Calculated properties

| Crystal | Space group | System | Method | Remark | Result |
|---|---|---|---|---|---|
| rutile tin dioxide | P4_2/mnm | Ga–Al defect pair (Ga_{Sn}–Al_{Sn}), charge -1, spin 1/2, about Cs symmetry, nucleus: Al with 6 O at 1.87 to 2.09 Å, part of the defect, 2.09 Å from the atom with the most spin | PBEsol on HSE06 geometries | the isotropic part lacks core polarization | isotropic ²⁷Al hyperfine coupling a -14.1 MHz; axial ²⁷Al hyperfine coupling b (A∥ = a + 2b) 0.49 MHz |
| monoclinic hafnia | P2_1/c | interstitial Mg (Mg_{i}), defects of charge +2 at 1 × 10²⁰ cm⁻³, no scattering by free electrons or holes | r2SCAN + T-matrix and Boltzmann transport | this method missed its lab check on dopants that give free carriers; the defect's scattering is probably a little low; the host's anharmonic force constants fit less well than usual | mean phonon-defect scattering rate from the force-constant change alone (1.5 THz) 3.4 ns⁻¹; mean phonon-defect scattering rate from the force-constant change alone (2 THz) 11 ns⁻¹; mean phonon-defect scattering rate from the force-constant change alone (3 THz) 70 ns⁻¹; mean phonon-defect scattering rate from the force-constant change alone (4 THz) 80 ns⁻¹; mean phonon-defect scattering rate from the force-constant change alone (6 THz) 110 ns⁻¹; mean phonon-defect scattering rate from the force-constant change alone (8 THz) 100 ns⁻¹ |
| gas-phase reaction Mo(cyclo[CH2CHCHCHCHCHCH])(CO)2 + Si(NH2)(OSiH3)3 → MoH(NHSi(OSiH3)3)(cyclo[CH2CHCHCHCHCHCH])(CO)2 | - | second reactant: a molecular model of an amino group on oxide; surface modeled: silicon oxynitride | ωB97X-D3(BJ) | a species has a lower, rearranged form; the path may end in a higher isomer of the product | reaction entropy at 298 K and 1 bar -223.8 J/(mol K); zero-point contribution to the reaction enthalpy -0.6 kJ/mol |
| bare α-Al2O3(0001) | - | band of the rock of CH3 bonded to N (the 3rd highest in wavenumber of 4 such; one mode per cell) at the reacting site after the step SiMe2(NMe2)2 → SiMe2(NMe2)* + NMe2*, 1.4 nm² cell | PBEsol | such values missed their lab check in r2SCAN+rVV10; other bonds also changed, which the equation doesn't show; the product may have lower forms | harmonic wavenumber 1147 cm-1 |
| In on Si's site near the interface of amorphous SiO2 on amorphous InGaZnO4 | - | 1.4 Å into the amorphous SiO2 from interface 1, at a site bonded to 4 O | HSE06 | one site in one model | net spin moment (charge state +1) 2 μB; length of the In atom's shortest bond, to O (charge state +1) 1.939 Å; intrinsic atomic orbital (IAO) charge of the In atom (charge state +1) 1.28 e; largest Hirshfeld spin of one atom, on O (charge state +1) 0.84 μB |
| interstitial O near the interface of amorphous Al2O3 on monolayer MoS2 | - | 2.1 Å into the amorphous Al2O3 from interface 1, bonded to 1 Al + 1 O at charge +2, bonded to 2 Al + 1 H at charge -2 | HISS | one site in one model; shallow levels aren't counted; includes a wider rearrangement of the stack; the defect moves or rebonds away from this site | stable charge with the Fermi level at the VBM of monolayer MoS2 2 e; stable charge with the Fermi level at the CBM of monolayer MoS2 -2 e |
| N atom in an interstitial site at the Σ5 (310) symmetric tilt grain boundary with tilt axis [001] in fluorite NiSi2 | - | solute coverage of one atom per 0.92 nm² | PBEsol | not checked against measurements; may depend strongly on the coverage; the fracture surfaces are metastable; the cut leaves faces that lie above the crystal's plain ones | Rice-Wang change in the work of separation per solute atom (negative if embrittling) (solute left where the cleavage finds it) 0.21 eV |
| Ru(CO)5* → Ru(CO)4* + CO* on Al-terminated RuAl(100) with 5.0 C2H5 nm⁻² preadsorbed | - | cell cross-section 1.61 nm^2 | r2SCAN+rVV10//rev-vdW-DF2 | the same calculation in rev-vdW-DF2 missed its lab check on clean surfaces' barriers | activation barrier from the adsorbed reactant 1.21 eV; energy of the transition state relative to the gas-phase reactant 0.21 eV; energy of the transition state less that on the clean surface, both relative to the gas 2.02 eV |
| thermal ALD of Rh on Rh(100) from Rh(MeCp)(chd), then H2O | - | doses: 10 Pa for 2 s then 100 Pa for 10 s, with 5 s purges, chd: 1,3-cyclohexadiene | a mean-field microkinetic model on r2SCAN+rVV10//rev-vdW-DF2 (worse than guessing on published processes) | this model missed its lab check; the model has no sink for the precursor's carbon, so any that stays limits growth; saturation is unsure, as dense layers rebuild the surface; self-limited growth | net Rh growth per cycle (300 °C) 2.0 atoms/nm²; net Rh growth per cycle (400 °C) 2.7 atoms/nm² |
| iodine-doped R3m InGaZnO4 with a dopant concentration of 3.1×10²¹ cm⁻³ (6.25% of the oxygen sites) | - | Ga, Zn in separate layers, ordered array of neutral dopants, site adjacent to 1 Ga and 3 Zn atoms, undoped-host r2SCAN cell, SOC off | LAK on r2SCAN geometries | not checked against measurements; the structure may be peculiar to so small a cell; its carriers are neither clearly free nor bound; the valence band edge is ill-defined | mean energy of the I p level in the valence band (above the valence band edge) -0.13 eV; bottom of the I p level in the valence band (above the valence band edge) -0.51 eV; top of the I p level in the valence band (above the valence band edge) 0.09 eV; filling of the I p level in the valence band 100 %; share on I of the I p level in the valence band 30 % |
| missing oxygen atom near the interface of o-HfO2(100) on a-SiO2 | - | 0.3 Å into the orthorhombic HfO2 from interface 1, at a site bonded to 2 Hf + 1 Si, Fermi level at the VBM of orthorhombic HfO2, against O2 molecules | r2SCAN | one site in one model; includes a wider rearrangement of the stack; not checked against measurements | formation energy (charge +1) 3.46 eV |
| reaction Ti(CH3)Cl3* + SiH3* → Ti(CH3)Cl2* + SiH3Cl* on the Si/Ti-terminated Ti5Si3(0001) surface | - | - | optB88-vdW//rev-vdW-DF2 | the same calculation in rev-vdW-DF2 missed its lab check; the program warned about an electronic state; a lower minimum lies just before the saddle; no saddle was found on the path | energy of the proposed path's top above the separately adsorbed reactants 1.11 eV |
| AlCpI2 adsorbed on Al/Cu-terminated η2-CuAl(001) (axes b < c < a) | - | - | optB88-vdW//rev-vdW-DF2 | the same calculation in rev-vdW-DF2 missed its lab check on binding energies; an adsorbate's ring lies on the surface, and has nearly left its metal | harmonic free energy of adsorption at 10 Pa (200 °C) -1.37 eV; harmonic free energy of adsorption at 10 Pa (300 °C) -1.06 eV; harmonic free energy of adsorption at 10 Pa (400 °C) -0.75 eV |
| fluorinated monoclinic ZrO2(001), with 7.5 bridging F per nm² | - | etch step *ZrF2 + *O + HF(g) + HF(g) → *ZrF2-F + *O-H + HF(g) (HF splitting its H-F bond over ZrF2 and O, with a second HF as the proton's relay), supercell cross-section 1.07 nm² | rev-vdW-DF2//r2SCAN+rVV10 | not checked against measurements | co-adsorption energy of both molecules before reaction (negative if bound) -1.37 eV; reaction energy (from the separated reactants to the separated products) -1.33 eV; reaction energy (from the separated reactants to the adsorbed products, before desorption) -1.89 eV; desorption energy of the gaseous product 0.56 eV |
| amorphous oxide of In and Zn in the atomic ratio 1:2 | - | Zn atom (bonded to 4 O; 2.99 Å from the defect) at interstitial H (charge +1; as a hydroxyl; nearest metals Zn at 2.4 Å, Zn at 2.5 Å, Zn at 2.5 Å, In at 2.6 Å and Zn at 2.6 Å) | HSE06 on r2SCAN geometries | such values missed their lab check; a learned potential made the glass; the sign means little, as η is near 1 | quadrupole coupling C_Q of ⁶⁷Zn -15.0 MHz |
| amorphous oxide of Ga and Zn in the atomic ratio 5:1 | - | O atom (bonded to 3 Ga at 1.84 to 1.93 Å), quenched structure 8, no defects | r2SCAN with semicore states | such values missed their lab check; a learned potential made the glass | quadrupole coupling C_Q of ¹⁷O 4.79 MHz |
| indium phosphide | - | O–O defect pair (O_{P}–O_{P}), charge +2, C2v symmetry, local vibrational mode: the 3rd highest of 6, shared by the defect's O and O | r2SCAN | the structure may be metastable in r2SCAN | isotope shift of the harmonic wavenumber (¹⁸O in place of ¹⁶O at both of the defect's O) -19.7 cm-1 |
| fluorinated anatase TiO2(001), with 4.7 terminal F per nm² | - | etch step *TiF + HCl(g) → *TiF-Cl + H (on 1 O) (HCl splitting its H-Cl bond), 1.28 nm² cell | ωB97M-V//r2SCAN+rVV10 | not checked against measurements; a higher saddle may lie on the way; the saddle covers only a later part of the step; the saddle covers only part of the step | reverse barrier 0.79 eV |
| intermediate of the gas-phase silylation Ir(hfac)(CO)2 + SiH4 → Ir(SiH3)(CO)2 + Hhfac | - | singlet, whose only reacting bonds are the old Ir-O and the new Ir-Si; Hhfac: hexafluoroacetylacetone (enol), hfac: hexafluoroacetylacetonate | r2SCAN-D4//ωB97X-D3(BJ) | not checked against measurements | enthalpy at 298 K relative to the separated reactants -37.0 kJ/mol |
| a-Ta2O5 functionalized with OH at 4.7 groups/nm² | - | C atom (in C9H21O3Ti; bonded to H, O and 2 C; one of 3 alike) of the adsorbed product of the step O-H* + Ti(OiPr)4 → O-Ti(OiPr)3* + iPrOH, surface concentration Γ = 0.79 nm⁻² | r2SCAN on r2SCAN+rVV10 geometries | one small patch, and a learned potential made the glass; the surface is metastable, as it has a lower form; the product may have lower forms | Bader charge of C (ground state) 0.52 e; Bader charge of C (with the core hole, counting its charge) -0.55 e; adsorbate's gain of Bader electrons with the core hole (which overstates the charge transfer) 0.13; range of the initial-state C 1s shifts over the like atoms (highest less lowest) 0.10 eV |
| the gas-phase oxidative addition Mo(C6H6)(CO)2 + Si2H6 → Mo(C6H6)(SiH3)2(CO)2 | - | - | collision theory for hard spheres 5 Å across | not checked against measurements; no saddle was found, and the real rate may be far lower; may be far slower at low pressure | log10 of an upper bound on the rate constant in cm³ molecule⁻¹ s⁻¹ (100 °C, high-pressure limit) -9.5; log10 of an upper bound on the rate constant in cm³ molecule⁻¹ s⁻¹ (200 °C, high-pressure limit) -9.4; log10 of an upper bound on the rate constant in cm³ molecule⁻¹ s⁻¹ (300 °C, high-pressure limit) -9.4; log10 of an upper bound on the rate constant in cm³ molecule⁻¹ s⁻¹ (400 °C, high-pressure limit) -9.4 |
| the gas-phase dissociative ionization e⁻ + SbH(NEtMe)2 → Sb(NEtMe)2 + H⁺ + 2 e⁻ | - | - | PBE0-D3(BJ)//ωB97X-D3(BJ) | not checked against measurements | thermochemical threshold energy at 0 K 16.23 eV |
| tetragonal-phase (P4mm) PbTiO3(001) with RuO2-terminated SrRuO3(001) top and bottom contacts shorted together | - | 17 cation planes thick, ending in PbO, cubic perovskite SrRuO3 strained to fit the film, abrupt single-domain model, with Ca in place of all the outermost cations at its top interface, polarized away from the top interface, at the interface that the polarization points toward | r2SCAN+rVV10 | not checked against measurements | areal density of contacts from the film's Pb to the electrode's Sr 6.6 per nm²; shortest length of contacts from the film's Pb to the electrode's Sr 3.89 Å; mean length of contacts from the film's Pb to the electrode's Sr 3.89 Å |
| bare AlN(10-10) | - | band of the antisymmetric Al-N stretch of N bonded to three Al and Hf (the 3rd highest in wavenumber of 3 such; one mode per cell) at the reacting site after the step Hf(NMe2)4 → Hf(NMe2)3* + NMe2*, supercell cross-section 0.9 nm² | PBEsol | not checked against measurements; the product may have lower forms | infrared intensity (per cell, field normal to the surface) 0.6 km/mol |
| clean GaN(10-10) surface | - | etch step *NH2 + *NH → *N + NH3(g) (NH3 forming from NH2 and a neighbouring NH; once the site has reacted with 3 HBr), supercell cross-section 0.99 nm² | HSE06-D3(BJ)//r2SCAN+rVV10 | not checked against measurements; the initial surface may have a lower form | reaction energy (to the separated products) 4.08 eV; reaction energy (to the adsorbed products, before desorption) 2.73 eV |
| amorphous oxide of In and Zn in the atomic ratio 1:5 | - | Zn atom (bonded to 4 O; 3.58 Å from the defect) at an O vacancy holding one H (charge +1; as H on metal; the missing O was bonded to 2 In and 2 Zn; nearest metals Zn at 1.9 Å, In at 2.2 Å, In at 2.4 Å, Zn at 2.7 Å and Zn at 3.6 Å) | r2SCAN | not checked against measurements; a learned potential made the glass; without the cell's charged background, about 0.2 eV higher per unit of positive charge; with the core hole its sign may differ | initial-state Zn 1s binding-energy shift (relative to its element's mean in the defect-free film) -0.19 eV; initial-state Zn 1s binding-energy shift (relative to the same atom without the defect) 0.00 eV |
| amorphous oxide of Ga and Zn in the atomic ratio 1:2 | - | O atom (bonded to 1 Ga and 2 Zn; 3.73 Å from the defect) at interstitial H (charge -1; as a hydroxyl; nearest metals Zn at 2.4 Å, Zn at 2.4 Å, Zn at 2.4 Å, Zn at 2.7 Å and Ga at 2.9 Å) | r2SCAN | such values missed their lab check; a learned potential made the glass; it may ionize in a larger cell; metals trap two of the electrons, and in HSE06 such forms are almost never as stable as charge +1; includes a lasting rearrangement of the glass | quadrupole coupling C_Q of ¹⁷O -4.43 MHz; field-gradient asymmetry η 0.88 |
| In-Ga-Zn oxide (amorphous, 1:4:1 metal atomic ratio) | - | O atom (bonded to 1 In, 2 Ga and 1 Zn; 3.36 Å from the defect) at interstitial H (charge -1; as H on metal; nearest metals Ga at 1.8 Å, In at 1.9 Å, Ga at 2.8 Å, Ga at 3.0 Å and Zn at 3.2 Å) | HSE06 on r2SCAN geometries | such values missed their lab check; a learned potential made the glass; usually not the lowest form at this charge | quadrupole coupling C_Q of ¹⁷O -3.63 MHz |
| silicon carbodiimide nitride | Aea2 | substitutional Ca on the Si site (Ca_{Si}) | r2SCAN | - | unpaired electrons (charge -1) 1; unpaired electrons (charge -2) 0.0 |
| B on Ge's site near the interface of GeO2 on Ge(001) | - | 3.6 Å into the Ge from interface 1 | HISS | one site in one model; shallow levels aren't counted | stable charge across the gap of Ge -1 e |
| Be-alloyed rock-salt SrO containing 1 Be in place of Sr per 16 formula units | - | R3m, stress-free, axes a_pc ≤ b_pc ≤ c_pc | PBEsol on r2SCAN+rVV10 geometries | not checked against measurements | mean Born effective charge of Sr along a 2.43 e; mean Born effective charge of Sr along b 2.43 e; mean Born effective charge of Sr along c 2.43 e; mean Born effective charge of Be along a 1.64 e; mean Born effective charge of Be along b 1.64 e; mean Born effective charge of Be along c 1.64 e |
| a single Pt adatom at a close-packed step of W(110) | - | - | r2SCAN+rVV10 | the slab's magnetism may be an artefact | energy at the step's foot relative to the terrace -0.288 eV |